DFT results

| crystal | symmetry | system | method | remark | result |
|---|---|---|---|---|---|
| single gas-phase pair of neutral Mn and Rb atoms | - | lowest-energy electronic solution found, classical scattering integral over the repulsive part of the pair potential, energy as ECM | scalar-relativistic r²SCAN | not checked against measurements | σMT(E = 100 eV) 3.91 Å²; σMT(E = 300 eV) 2.41 Å²; σMT(E = 1000 eV) 1.30 Å²; σMT(E = 3000 eV) 0.651 Å² |
| SiMe3(NHSiMe3) adsorbed on bare NiSi(010), in the setting Pnma, whose b is the shortest axis | - | coverage 0.44 per nm², intact | r²SCAN+rVV10 | the thin slab distorts; the surface is metastable, as it has a lower form; at best metastable, as a reacted form is lower in r2SCAN+rVV10 | sum of the net atomic Bader charges over the adsorbate -0.05 e; change in work function on adsorption (ΔΦ) -0.99 eV |
| cobalt disilicide (CoSi2) | Fm-3m | Pt_Si | optB86b-vdW on r²SCAN geometries | not checked against measurements | solution energy of Pt relative to bulk Pt and bulk Si 0.94 eV |
| a 4-layer stack of WS2 in AbA BcB AbA BcB stacking | - | sites lettered from the bottom, anions in capitals | rev-vdW-DF2 with spin-orbit coupling | not checked against measurements | projected weight of the lowest-energy conduction band state on layer 1 from the bottom 16 %; projected weight of the lowest-energy conduction band state on layer 2 from the bottom 28 %; projected weight of the lowest-energy conduction band state on layer 3 from the bottom 42 %; projected weight of the lowest-energy conduction band state on layer 4 from the bottom 14 % |
| surface reaction WF2(ads) + H(ads) → WF(ads) + HF(ads) on W(110) | - | - | RPBE//rev-vdW-DF2 | only an estimate, as no saddle converged | barrier height from the separately adsorbed reactants 1.69 eV |
| Al(N(CH3)2)2Cl adsorbed on the Al/Rh-terminated RhAl(110) surface | - | - | optB88-vdW//rev-vdW-DF2 | the same calculation in rev-vdW-DF2 missed its lab check | surface binding energy of the adsorbate, Eb (negative if bound) -2.90 eV; formation energy relative to Al(s), CH4(g), NH3(g), HCl(g) and H2(g) -1.04 eV |
| surface reaction CH2C(C)CH(ads) + O(ads) → CH2C(C)C(ads) + OH(ads) on Ru(0001) | - | - | rev-vdW-DF2 | - | length of the breaking C-H bond in the transition state 1.51 angstrom; H-O bond length in the transition state (forming bond) 1.27 angstrom; transition-state imaginary-mode wavenumber with immobile slab atoms, sign dropped 1674 cm^-1; net adsorbate charge at the transition state from Bader analysis -1.65 e; ZPE correction to the forward barrier -0.18 eV |
| O diffusion into the Al/Ni-terminated NiAl(110) surface | - | 10.0 at./nm² of adsorbed O (7 per simulation cell), weakest-bound atom migrating from the shallower (≤ 2.15 Å) to the deeper (2.15–4.3 Å) subsurface region, most stable site in each, others as surface spectators | r²SCAN+rVV10 on rescaled rev-vdW-DF2 geometries | not checked against measurements | overall activation energy (no ZPE) 1.60 eV |
| bare Mo(110) slab | - | N atom (in C8H24N4Ta; bonded to 2 C and Ta, and to Mo of the surface; one of 3 alike) of the adsorbed product of the step Ta(NMe2)5 → Ta(NMe2)4* + NMe2*, surface coverage 0.89 nm⁻² | PBEsol ΔSCF on r²SCAN+rVV10 geometries | not checked against measurements; the product may have lower forms | N 1s core-level shift (CLS) referenced to the average of the distinct N sites bonded to 2 C and Ta in a free Ta(NMe2)5 molecule, with the adsorbate-free substrate's work function added 1.04 eV |
| atomically rough fcc Cu(100) (Cu adatoms on random lattice sites, θ = 0.75 ML) | - | mean of 2 realizations, slab cross-section 102 Å² | r²SCAN + Boltzmann transport | this method missed its lab check | diffuse scattering fraction 1 - p (0 for specular scattering) 0.445; Δρ·d per surface, thick-film limit 5.08 μΩ cm nm |
| Zn-doped GaN (P63mc, 2.08% of Ga sites substituted, 9.2×10²⁰ cm⁻³) | - | periodic dopants in charge state q = 0, undoped lattice parameters from r2SCAN, w/o SOC | TASK on r²SCAN geometries | not checked against measurements | zone-folding-corrected Fermi velocity ratio vF(doped)/vF(undoped band) 0.89; unfolded spectral weight at the Fermi level 74 %; Zn band character at EF 6.4 %; replaced-atom character of the undoped band at the Fermi surface 0.5 % |
| gas-phase dissociation HfF4(py)⁺ (in loosely held pieces) → HfF4⁺ + pyridine | - | py: pyridine | ωB97M-V//ωB97X-D3(BJ) | not checked against measurements | dissociation energy D_0 5.14 eV |
| gaseous VCl3(SMe) | - | name: trichloro(methanethiolato)vanadium | ωB97M-V without VV10//ωB97X-D3(BJ) | - | dipole moment 2.67 D |
| antipolar orthorhombic Pbca Hf0.5Zr0.5O2 with an aluminum cation fraction of 6.25% and a compensating oxygen-vacancy concentration of 1.56% of O sites | - | in-plane cell vectors of the polar phase's (001) plane scaled by -3% biaxial strain, own orientation of lowest energy, one special quasi-random Hf15Zr15Al2O63 cell | r²SCAN+rVV10 | - | Al effective coordination number 4.9; d_mean(Al), bond length 1.907 angstrom; Hf effective coordination number 6.8; d_mean(Hf), bond length 2.125 angstrom; Zr effective coordination number 6.6; d_mean(Zr), bond length 2.133 angstrom |
| bare m-HfO2(-111) surface | - | top Hf atom (originally bonded to 6 O) carrying 3 tfac (the surface has 3 H on its O atoms; tfac = trifluoroacetylacetonate), cell area 1.31 nm² | r²SCAN+rVV10 | a state may be metastable; crowded by its periodic images | Bader net atomic charge (NAC) of Hf 2.69 e; summed ligand Bader charge -2.37 e; displacement of the Hf atom away from the surface 1.48 angstrom; shortest Hf–surface bond length 1.92 angstrom; number of bonds anchoring the hafnium atom to the surface that remain 3 |
| surface reaction AlI3(ads) + CuI(ads) → AlI4(ads) + Cu(ads) on Al-terminated θ-CuAl2(001) | - | - | optB88-vdW//rev-vdW-DF2 | this method puts whole depositions too far uphill; an adsorbate has partly split; the surface itself rearranges | reaction energy with each species adsorbed separately 0.22 eV |
| the aqueous cleavage of the Si-O bond of Si(OH)2F-OSi(OH)3 (a cluster model of SiO2) by water | - | 3 further explicit waters, in pure water, an alternative to the lowest path found, associative path | r²SCAN-D4/SMD//B3LYP-D4 | this method missed its lab check | activation free energy at 25 °C (largest rise from the reactants or any earlier minimum) 50.3 kJ/mol |
| α-cristobalite SiO2(101) with 4.9 single silanols per nm² | - | O atom (in C2H8GaHfO3; bonded to H, Hf and Ga) of the adsorbed product of the step Hf-O-H* + GaMe3 → Hf-O-GaMe2* + CH4 (earlier: HfCl4 binds at O-H and loses Cl as HCl, then H2O replaces the grafted group's Cl with OH, releasing HCl (three times)), coverage 0.61 per nm² | r²SCAN ΔSCF on r²SCAN+rVV10 geometries | not checked against measurements; the product may have lower forms | O 1s binding energy shift relative to O bonded to 2 H in gas-phase H2O -1.63 eV; O 1s BE shift, initial-state part (reference: O bonded to 2 H in gas-phase H2O) 0.89 eV; final-state component ΔE_final of the O 1s shift from O bonded to 2 H in H2O gas -2.52 eV |
| gallium arsenide (GaAs) | - | Gd_Ga, charge-neutral | r²SCAN + T-matrix | not checked against measurements | frequency of resonant phonon scattering 1.3 THz |
| Ti(NMe2)4 adsorbed on amorphous Si3N4 with 4.3 NH2 and 4.3 NH per nm² | - | molecular adsorbate, areal density 0.86 nm⁻² | RPBE-D3//r²SCAN+rVV10 | not checked against measurements; partly dissociated, with a bond stretched by over 18%; one small patch, and a learned potential made the glass; the surface is metastable, as it has a lower form; a bond of the surface opens | adsorption energy, negative when adsorption is favourable -1.37 eV |
| substitutional Ge on the S site in freestanding 1T-HfS2 monolayer | - | - | dielectric-dependent range-separated hybrid r²SCAN | depends on the cell's size; such values missed their lab check | ε(0/1+) − Ev 1.75 eV; Ec − ε(0/1+) 1.31 eV; (+1/0) charge transition level relative to the vacuum level -5.75 eV |
| a-InGaZnO4 | - | In atom (bonded to 5 O at 2.06 to 2.22 Å), pristine structure from quench run 5 | r2SCAN | such values missed their lab check, which had only other elements; a learned potential made the glass; the sign means little, as η is near 1 | C_Q (e²qQ/h) of ¹¹⁵In -215 MHz; EFG tensor asymmetry 0.98 |
| sinoite (disilicon dinitride oxide) | - | Fe_Si, charge -1, spin 5/2, about C1 symmetry, nucleus: N with 2 Si at 1.67 to 1.68 Å and 1 Fe at 1.89 Å, 1.89 Å from the atom with the most spin | DD-PBE0 on HSE06 geometries | - | isotropic part of the nitrogen-14 hyperfine tensor 4.31 MHz; b(¹⁴N) in A∥ = a + 2b -0.79 MHz; integrated spin magnetization in the atom's Voronoi volume 0.157 electrons |
| wurtzite GaN doped with 4.17% Y on the cation sites | - | zero stress, single Ga46Y2N48 SQS, monodomain state | r²SCAN+rVV10 | - | clamped-ion term e33^(0) -0.87 C m⁻²; internal-relaxation part of the piezoelectric stress coefficient e33 1.79 C m⁻²; clamped-ion elastic modulus C33 444 GPa |